Calculated properties

Task: estimate the r2SCAN+rVV10//rev-vdW-DF2 result for the reaction acac* → CH3C(O)CHC(CH2)O* + H* on Sc/Si-terminated ScSi(010) (axes c < a < b) (acac: acetylacetonate) (remark: not checked against measurements; the program warned about an electronic state).
Answer: reaction energy (each species adsorbed separately) -0.55 eV

Task: estimate the transition-state theory on optB88-vdW//r2SCAN+rVV10 result for tetrakis(tert-butoxo)hafnium adsorbed on a full inhibitor layer of butylphosphonic acid (bound by BuPO3H2 + OH* → PC4H10O3* + H2O; 3.4 per nm²), less one molecule per cell, on a-SiO2 with an OH site density of 4.1 sites/nm² (1.45 nm² cell, gas at 10 Pa) (remark: not checked against measurements; one patch of a glass that a learned potential made; the slab has a lower form; with estimated vibrations).
Answer: log10 of the equilibrium fractional coverage by the intact molecule, ignoring reactions (250 °C) -5.6

Q: What does r²SCAN give for an In atom (bonded to 6 O; 2.71 Å from the defect) at interstitial H (charge -1; as a hydroxyl; nearest metals Ga at 2.3 Å, In at 2.5 Å, In at 2.7 Å, In at 2.7 Å and In at 2.9 Å) in indium gallium oxide (amorphous, 1 In per 1 Ga) (remark: such values missed their lab check, which had only other elements; a learned potential made the glass; metals trap two of the electrons, and in HSE06 such forms are almost never as stable as charge +1)?
A: The quadrupole coupling C_Q of ¹¹⁵In is -234 MHz and the field-gradient asymmetry η is 0.57.

Q: What does r2SCAN+rVV10 give for initially bare rutile SnO2(110), after adsorbing 0.8 HCl per nm² (1.29 nm² cell) (remark: from a provisional projection; sensitive to the slab's thickness)?
A: The mean H-O ICOHP (added H bonded to 1 O) is -9.07 eV and the mean H-O bond order ICOBI (added H bonded to 1 O) is 0.75.

Task: estimate the LDA result for Ga-substituted Al0.67Sc0.33N in the layered hexagonal phase, kept flat, with Ga at 16.7% cation-site occupancy (clamped to the wurtzite phase's (0001) plane at -3% biaxial strain, one quasi-random Al24Sc16Ga8N48 cell) (remark: not checked against measurements).
Answer: energy relative to the wurtzite film 460.3 meV per formula unit

Task: estimate the PBEsol ΔSCF on r2SCAN+rVV10 geometries result for a Cl atom (bonded to Al, and to Al of the surface) of intact adsorbed AlMe2Cl on bare NiAl(110) (coverage 1.08 per nm²) (remark: its lab check passed, but had no case like this).
Answer: core-level Cl 2p3/2 binding energy (from the Fermi level, calibrated to one measured line) 198.69 eV

Task: estimate the r2SCAN+rVV10 result for initially bare NiSi(010), in the setting Pnma, whose b is the shortest axis, after adsorbing 10.6 Cl per nm² (1.13 nm² cell) (remark: a rebuilt layer, which a real surface needn't reach; the starting surface has a lower form).
Answer: mean Bader charge before the modification (surface Si bonded to 1 Cl of the added atoms) 0.29 e, mean Bader charge after the modification (surface Si bonded to 1 Cl of the added atoms) 1.01 e, mean length of the intact back bonds to Ni, Si before the modification (surface Si bonded to 1 Cl of the added atoms) 2.366 Å and mean length of the intact back bonds to Ni, Si after the modification (surface Si bonded to 1 Cl of the added atoms) 2.308 Å

Q: What does r²SCAN give for a Zn atom (bonded to 4 O; 3.59 Å from the defect) at an O vacancy holding two H (charge +2; as one H on metal and a hydroxyl; the missing O was bonded to 2 In and 1 Ga; nearest metals Ga at 1.8 Å, In at 2.4 Å, Zn at 2.9 Å, In at 3.0 Å and In at 3.7 Å) in InGaZnO4 (amorphous, quench rate = 270 K/ps) (remark: not checked against measurements; a learned potential made the glass; without the cell's charged background, about 0.2 eV higher per unit of positive charge; with the core hole its sign may differ)?
A: The initial-state Zn 1s binding-energy shift (relative to its element's mean in the defect-free film) is -0.32 eV and the initial-state Zn 1s binding-energy shift (relative to the same atom without the defect) is -0.13 eV.

Q: What does HSE06 give for an oxygen–nitrogen defect pair (O_i–N_i) in Si (in its lowest form at each charge)?
A: The change in formation energy at a hydrostatic volume change of -1.5% (charge -1, Fermi level at the valence band top) is 110 meV, the change in formation energy at a hydrostatic volume change of +1.5% (charge -1, Fermi level at the valence band top) is -109 meV, the change in formation energy at -1% strain under uniaxial stress along [110] in the most favourable orientation (charge -1, Fermi level at the valence band top) is -144 meV and the change in formation energy at +1% strain under uniaxial stress along [110] in the most favourable orientation (charge -1, Fermi level at the valence band top) is -188 meV.

Q: What does r²SCAN give for an O atom (neighbours Ga at 1.83 Å (which has 4 O), Ga at 1.89 Å (3 O), Ga at 1.92 Å (5 O); 3.07 Å from the defect) at an O vacancy (charge +1; the missing O was bonded to 1 In and 3 Ga; nearest metals Ga at 1.8 Å, Ga at 1.8 Å, Ga at 2.3 Å, In at 2.8 Å and Ga at 3.1 Å) in indium gallium oxide (amorphous, 1 In per 2 Ga) (remark: a learned potential made the glass; this form is never the stable one in HSE06)?
A: The net s spin on the atom (in its PAW sphere) is 0.005 electrons and the net p spin on the atom (in its PAW sphere) is 0.042 electrons.

Task: estimate the ωB97M-V/SMD//B3LYP-D4 with no outer waters result for the uncharged aqueous species [Zr(C2H3O2)2(OH)2(H2O)] (distorted pentagonal bipyramidal, singlet, ligand bound by 4 carboxyl O; ligand, in any protonation state: acetate).
Answer: HOMO energy -10.913 eV, LUMO energy (may be a diffuse state) 0.659 eV, continuum solvation energy -114.7 kJ/mol and dipole moment 6.20 D

Q: What does r²SCAN give for cubic cobalt silicide (CoSi2) (Fm-3m) (fluorite-type structure, in hydrostatic tension)?
A: The strain energy (at 0.8% mean linear strain) is 4.1 meV/atom, the strain energy (at 2% mean linear strain) is 25.4 meV/atom, the strain energy (at 4% mean linear strain) is 95.8 meV/atom, the strain energy (at 6% mean linear strain) is 201.6 meV/atom, the strain energy (at 8% mean linear strain) is 332.5 meV/atom and the strain energy (at 10% mean linear strain) is 480.9 meV/atom.

Task: estimate the a collision-limit estimate on PBE0-D3(BJ) result for the gas-phase reaction SnMe → Sn + Me (remark: not checked against measurements; spin-orbit coupling is treated only roughly).
Answer: log10 of an upper bound on the high-pressure rate constant in s⁻¹ (200 °C) -7.6, log10 of an upper bound on the high-pressure rate constant in s⁻¹ (300 °C) -3.6 and log10 of an upper bound on the high-pressure rate constant in s⁻¹ (400 °C) -0.8

Q: What does HISS give for an As dangling bond (backed by one Al, one Ga and one In) near the interface of Al2O3 on As-terminated In0.5Ga0.5As(001) (1.1 Å into the In0.5Ga0.5As from interface 1, the upper As-terminated (001) face of In0.5Ga0.5As against Al2O3, total charge +1, reaction: As-H + H on an anion → bare As + H2) (remark: one path at one site in one model; the bonds that change differ from those named; not checked against measurements)?
A: The forward barrier is 1.24 eV, the reverse barrier is 0.94 eV and the reaction energy (final less initial state) is 0.30 eV.

Q: What does r²SCAN give for an O atom (bonded to 3 In at 1.99 to 2.16 Å) in amorphous In-Ga-Zn oxide (In:Ga:Zn = 10:1:1) (defect-free, quenched sample 4) (remark: such values missed their lab check; a learned potential made the glass; the sign means little, as η is near 1)?
A: The quadrupole coupling C_Q of ¹⁷O is 4.32 MHz and the field-gradient asymmetry η is 0.93.

Q: What does r2SCAN+rVV10 give for a cell of 16 MgO formula units in the NaCl structure with 2 Be substituting for Mg (one quasi-random cell, (111) film at -2% biaxial strain, space group P1) (remark: not checked against measurements)?
A: The mean bond length of Be is 1.643 Å, the shortest bond of Be is 1.600 Å, the effective coordination number of Be is 3, the largest displacement of Be from its ideal site is 0.69 Å, the mean bond length of Mg is 2.062 Å and the shortest bond of Mg is 1.977 Å.

Task: estimate the rev-vdW-DF2 result for the band of the N-N stretch of NH bonded to Al and N (mixed with the skeletal bend at Al bonded to four N; one mode per cell) at the reacting site after the step N2H4(g) → N2H3* + H* (at two bonded surface atoms (bare Al and bare N)) on clean AlN(10-10) (1.2 nm² cell) (remark: the product may have lower forms).
Answer: mean length of the stretching bonds 1.478 Å

Q: What does ωB97M-V//ωB97X-D3(BJ) give for the gas-phase dissociative electron attachment e⁻ + pyridazine → C4H3N2 (SMILES [c]1ccnnc1) + H⁻ (remark: not checked against measurements)?
A: The thermochemical threshold energy at 0 K is 4.05 eV.

Q: What does r2SCAN+rVV10 give for MoCl5 adsorbed on a full inhibitor layer of trichloro(propyl)silane (bound by Si(nPr)Cl3 → SiC3H7* + 3 Cl*; 1.3 per nm²) on bare W(110) (1.48 nm² cell) (remark: the inhibitors move aside, over an unknown barrier)?
A: The shortest distance from the molecule's Cl to the surface's W is 2.47 Å, the height of the precursor's Mo above the undisturbed layer's top heavy atom is -0.5 Å and the net Bader charge of the adsorbed molecule is -1.37 e.

Task: estimate the HSE06+rVV10 on r2SCAN+rVV10 geometries result for one Mn atom on suspended single-layer 1T-HfSe2 with a closest-spaced pair of V_Se, one per face (remark: the same calculation in r2SCAN+rVV10 missed its lab check; the top is a crossing of two electronic states; the empty opening is metastable).
Answer: energy relative to the free atom (at the transition state for passing through) -1.02 eV and energy relative to an adatom on the pristine sheet (at the transition state for passing through) 0.65 eV

Task: estimate the r²SCAN result for an O atom (bonded to 3 In; 3.19 Å from the defect) at an O vacancy (charge 0; the missing O was bonded to 2 In, 1 Ga and 1 Zn; nearest metals Zn at 1.7 Å, Ga at 1.7 Å, In at 2.6 Å, In at 3.0 Å and In at 3.7 Å) in In-Ga-Zn oxide (amorphous, 3:2:1 metal atomic ratio) (remark: not checked against measurements; a learned potential made the glass; with the core hole its sign may differ).
Answer: initial-state O 1s binding-energy shift (relative to its element's mean in the defect-free film) -0.23 eV and initial-state O 1s binding-energy shift (relative to the same atom without the defect) 0.07 eV

Task: estimate the r2SCAN+rVV10 with PBEsol's Born charges and ε∞ result for Si-substituted perovskite CaTiO3 (1 Si on Ti sites per 8 formula units) (stress-free, space group P-1, pseudocubic axes a ≤ b ≤ c, single domain at 0 K and fixed strain) (remark: this method missed its lab check; functionals disagree over twofold along one direction; r2SCAN+rVV10 overestimates undoped CaTiO3's permittivity).
Answer: mean static permittivity 178, static permittivity along a 156, static permittivity along b 171 and static permittivity along c 206

Task: estimate the PBEsol on HSE06 geometries result for F on O's site next to F on O's site in monoclinic HfO2 (P21/c) (charge -1, spin 1/2, on the O site with 3 Hf at a mean 2.08 Å and the O site with 3 Hf at a mean 2.08 Å, about C1 symmetry, nucleus: O with 4 Hf at 2.13 to 2.19 Å, 2.18 Å from the atom with the most spin) (remark: the sign means little, as η is near 1).
Answer: quadrupole coupling eQVzz/h of ¹⁷O -1.11 MHz

Task: estimate the r2SCAN+rVV10//rev-vdW-DF2 result for the reaction Mo(C6H6)2* + O* → Mo(cyclo[CCHCHCHCHCH])(C6H6)* + OH* on Mo(321) (remark: this method puts whole depositions too far uphill).
Answer: reaction energy (each species adsorbed separately) -0.48 eV